Computed values

r²SCAN predicts that Cs2RbPbF6 [R-3m] has an electrons per atom (filled shells, Cs 5p) of 5.9, a band centre from the valence band top (filled shells, Cs 5p) of -6.94 eV, an electrons per atom (filled shells, Rb 4p) of 6.0, a band centre from the valence band top (filled shells, Rb 4p) of -9.22 eV, an electrons per atom (filled shells, Pb 6s) of 1.3 and a band centre from the valence band top (filled shells, Pb 6s) of -5.87 eV.